Pnma Co2Si(100) on Fm-3m CeO2(111) by r2SCAN+rVV10 (remark: this method failed a lab check: work of separation) → work of separation 2.81 J/m²
Ta(110) on BeAl2O4(100) (olivine structure) by r2SCAN+rVV10 with HSE06 band edges → electron barrier 4.19 eV
TiH2/3C-SiC(110) Schottky contact by r2SCAN with HSE06 band edges (remark: this method failed its lab check) → electron barrier 0.09 eV, hole barrier 2.13 eV
LaMg3(110) (Fm-3m)/Li3NbO4(110) (I-43m) interface by r2SCAN+rVV10 with HSE06 band edges (remark: this method failed a lab check: a barrier's change between two metals on one substrate) → electron barrier 0.63 eV, hole barrier 4.85 eV
Cu2MgSiS4(010) (Pmn2_1) on top of InBr(010) (Cmcm) by r2SCAN+rVV10 → work of separation 0.32 J/m², shortest distance across 2.72 Å, interface dipole 0.31 eV
CoGa3 on 4H-SiC(0001) by r²SCAN → interface energy 1.70 J/m²
a-SiO2/mostly crystalline HfO2 interface with a 50/50 La/Pm mixed-oxide layer by r2SCAN with HSE06's opening (remark: a learned potential made the glass; 4f levels left out) → theoretical slab gap 5.011 eV
amorphous La0.6Dy0.4O1.5 on 4H-SiC by dielectric-dependent PBE0 (remark: a learned potential made the glass; 4f levels left out) → theoretical insulator gap 5.270 eV
LaZn(100) (Pm-3m) on top of La3TaO7(001) (Cmcm) by r2SCAN+rVV10 → shortest distance across 2.29 Å
IrF3(01-12) (R-3c) on top of GaP(110) (F-43m) by r2SCAN+rVV10 → work of separation 1.85 J/m², shortest distance across 1.93 Å, interface dipole 2.20 eV
Zn in place of Al, Ga or In at the interface of In0.5Al0.5As on In0.5Ga0.5As(001), 1.44×10¹⁴ per cm² by HSE06 → segregation energy (from the interior of In0.5Ga0.5As) 0.03 eV, segregation energy (from the interior of In0.5Al0.5As) -0.14 eV, partition energy (inside In0.5Al0.5As less inside In0.5Ga0.5As) 0.17 eV
FeRe on amorphous SiO2 by r²SCAN (remark: a learned potential made the glass) → effective work function 4.083 eV, work function of the parted electrode 4.277 eV, unrelaxed work of separation 1.213 J/m²